{"compound": "ordered PuSe0.25S0.75", "space_group": "Pm-3m", "system": "+2.4% biaxial strain parallel to (001)", "method": "DFT-HSE06", "density of states N(E) averaged over approximately EF ± 0.2 eV [states/eV per atom]": 0.360, "spin polarization around the Fermi energy [%]": 59.62, "largest local spin magnetic moment μ_spin [μB]": 5.155}
{"compound": "Ag", "space_group": "Im-3m", "system": "at 10 GPa", "method": "AM05", "density of states N(E) averaged over approximately EF ± 0.2 eV [states/eV per atom]": 0.262, "average electron speed at the Fermi level [10⁵ m/s]": 14.31}
{"compound": "Ag1 Pt7", "space_group": "R-3m", "system": "same cell size and shape as AgCu7", "method": "DFT-r2SCAN", "density of states N(E) averaged over approximately EF ± 0.2 eV [states/eV per atom]": 1.104}
{"compound": "Al5 Rh1", "space_group": "P-3m1", "method": "WC", "density of states N(E) averaged over approximately EF ± 0.2 eV [states/eV per atom]": 0.455}
{"compound": "Y2Pt4In3", "space_group": "P-3m1", "method": "DFT (LDA)", "density of states N(E) averaged over approximately EF ± 0.2 eV [states/eV per atom]": 0.473}
{"compound": "B11 TiAu", "system": "-3% biaxial strain parallel to (110)", "method": "r2SCAN+rVV10", "density of states N(E) averaged over approximately EF ± 0.2 eV [states/eV per atom]": 0.490, "average electron speed at the Fermi level [10⁵ m/s]": 4.245}
{"compound": "Ba1 Nb1 S3", "space_group": "Pm-3m", "system": "+1.5% biaxial strain parallel to (001)", "method": "HSE12s", "density of states N(E) averaged over approximately EF ± 0.2 eV [states/eV per atom]": 0.239, "energy relative to the unstrained structure [meV atom⁻¹]": 6.261, "half-trace of the in-plane stress tensor (compression negative) [GPa]": 2.835}
{"compound": "Ga1 Ru1 V1", "space_group": "P6_3/mmc", "method": "DFT-PBEsol", "density of states N(E) averaged over approximately EF ± 0.2 eV [states/eV per atom]": 0.721, "Hill shear modulus [GPa]": 54.71, "aggregate Young's modulus Y (VRH) [GPa]": 151.6, "C11 [GPa]": 358.5, "C12 [GPa]": 205.0, "C13 [GPa]": 102.0}
{"compound": "Si2 Ti5 Zn1", "space_group": "I4/mmm", "method": "BEEF-vdW", "density of states N(E) averaged over approximately EF ± 0.2 eV [states/eV per atom]": 1.027}
{"compound": "Co1 Cu3 Ni4", "space_group": "P2/m", "method": "HISS", "remark": "doubtful: the run may have ended in a false, metastable or unconverged electronic or spin state", "density of states N(E) averaged over approximately EF ± 0.2 eV [states/eV per atom]": 0.244, "spin polarization around the Fermi energy [%]": -16.52, "largest local spin magnetic moment μ_spin [μB]": 2.297}
{"compound": "Mo1 Re1 S4", "system": "freestanding sheet, biaxial in-plane strain ε = +4.5%", "method": "DFT-r2SCAN", "density of states N(E) averaged over approximately EF ± 0.2 eV [states/eV per atom]": 0.331, "energy relative to the unstrained structure [meV atom⁻¹]": 30.08, "mean normal membrane stress (tension positive) [N/m]": 4.583}
{"compound": "Co2 Ni4 Pd1", "space_group": "I4mm", "method": "DFT-HSE06", "density of states N(E) averaged over approximately EF ± 0.2 eV [states/eV per atom]": 0.409, "spin polarization around the Fermi energy [%]": -48.74, "largest local spin magnetic moment μ_spin [μB]": 2.179}